Simulation summary

formula; case; method; remark; ¹⁷O QCC (C_Q) [MHz]
amorphous InGaZnO4 of low density (5.53 g/cm³); "O atom (bonded to 1 In, 1 Ga and 2 Zn; 3.05 Å from the defect) at interstitial H (charge +1; as a hydroxyl; nearest metals Ga at 2.5 Å, In at 2.7 Å, In at 2.7 Å, In at 2.8 Å and Zn at 3.1 Å)"; HSE06 on r2SCAN geometries; "such values missed their lab check; a learned potential made the glass"; -2.77